First-principles data

water-solvated [TiF2(OH)(H2O)3] complex, spin-1/2 octahedral complex | B3LYP-D4/C-PCM with no outer waters | Ti-F distance 1.887 Å | Ti–O_OH distance 1.947 Å | shortest Ti–O(water) distance 2.147 Å | max. titanium–water bond length r(Ti–O_w) 2.334 Å
N2 adsorbed on Rh(111) precovered with 1.9 (Cp) per nm², 1.57 nm² cell | rev-vdW-DF2 | sum of net atomic Bader charges over the adsorbate -0.24 e | work function change upon adsorption, ΔΦ 0.12 eV | ω_max of the adsorbate (harmonic) 2126 cm-1
zircon-type ZrSiO4, Si vacancy defect, total magnetic moment 0 μB for q = -2 and 1 μB for q = -3, metastable configuration at q = -2 | HSE (remark: one charge is never the lowest (negative U); a lower electronic state was found; one vibration describes it poorly; such values missed their lab check) | Huang–Rhys factor in charge state -2, starting from the geometry of charge state -3 49 | accepting-mode phonon energy ħΩ for charge state -2, along the -2/-3 configuration coordinate 44 meV | Huang–Rhys factor in charge state -3, starting from the geometry of charge state -2 130 | accepting-mode phonon energy ħΩ for charge state -3, along the -2/-3 configuration coordinate 35 meV
α-Al2O3 in R-3c, No. 167, Al-site Mo, spin state with total moment 2 μB for defect charge +1 and 3 μB for defect charge 0 | DD-r2SCAN | ΔQ (+1/0) 0.92 amu^½ Å | maximum atomic displacement between charge states +1 and 0 0.08 Å
Si in Fd-3m, No. 227, Si-site Pd at a perfect (undissociated) screw dislocation, Burgers vector 1/2⟨110⟩, line along ⟨110⟩, core structure: glide set, reconstructed with a double period, one defect per 15.4 Å of line | dielectric-dependent r2SCAN hybrid on r2SCAN geometries (remark: the same calculation in r2SCAN missed its lab check) | segregation energy to the dislocation for charge state 0, sign chosen so that positive means attraction 1.80 eV
InGaZnO4 (amorphous), reaction In-O + H2 → In-H + H-O of one molecule with one In-O bond, one typical site: 2.19 Å bond, attacked In with 6 O neighbors, leaving O with 4 In neighbors, angles to the bond 108°, 112° and 139° | PBE0-D3(BJ) on r2SCAN+rVV10 geometries (remark: the same calculation in r2SCAN+rVV10 missed its lab check on reaction energies; a learned potential made the glass; other bonds change too; the search is unsure in glasses with a metal; reducing the cations instead may be far more favourable) | reaction energy relative to the gas-phase molecule and the pristine glass (negative = exothermic) 1.14 eV
fluorinated monoclinic HfO2(-111), with 18.3 F per nm², after adding 6.1 HF per nm², one impact of a neutral 25 eV Ar atom, perpendicular impact, aimed 1.12 Å laterally from a H atom lying 2.2 Å beneath the top and 0.58 Å from an O atom 2.9 Å beneath the top, 0 K slab | r2SCAN molecular dynamics (remark: the total energy wasn't well conserved; one trajectory, not a mean) | peak recoil kinetic energy of any single O atom in the slab 12.07 eV | peak recoil kinetic energy of any single Hf atom in the slab 1.66 eV | peak recoil kinetic energy of any single F atom in the slab 0.98 eV | peak recoil kinetic energy of any single H atom in the slab 1.65 eV
Ru(EtCp)2 adsorbed on Al-terminated RuAl(100) precovered with 1.9 (EtCp) per nm², A = 1.61 nm² | rev-vdW-DF2 (remark: the layer has a lower arrangement that the search missed) | sum of net atomic Bader charges over the adsorbate -0.06 e | work function change upon adsorption, ΔΦ -0.20 eV | ω_max of the adsorbate (harmonic) 3147 cm-1